Compound & Symmetry & Case & Functional & Remark & ⁶⁹Ga quadrupole coupling constant [MHz] & Asymmetry parameter η & net unpaired spin inside the atomic Voronoi polyhedron [electrons] & s contribution to the site's PAW-sphere spin magnetisation [electrons] & p contribution to the site's PAW-sphere spin magnetisation [electrons] \\
\hline
beta-Ga2O3 & C2/m & S on O's site, charge +1, spin 1/2, on the O site with 3 Ga at a mean 1.91 Å, about C1 symmetry, nucleus: Ga with 6 O at 1.92 to 2.06 Å, 3.25 Å from the atom with the most spin & HSE06 & this charge is never the stable one & 8.48 & 0.34 & -0.003 & -0.001 & -0.002 \\